Calculated properties

Hartree-Fock gives Y2In3Ga3N8 (P3m1) (remark: without LO-TO splitting) a highest-frequency Γ mode without LO–TO splitting of 793 cm-1.
B3LYP+SOC predicts that K₃ScNb₂O₈ (P3̄m1) has a theoretical E_g (direct) of 5.947 eV.
DFT-PBEsol predicts that Sr2AlFeO6 (Fm-3m) (remark: not the ground state) has a bulk modulus K of 180 GPa.
HSE06+BSE predicts that CsBrF₂ (Pnnm) (pressurized to 4 GPa) has a binding energy of the lowest zero-momentum exciton of 3.111 eV and a lowest bright exciton energy of 3.743 eV.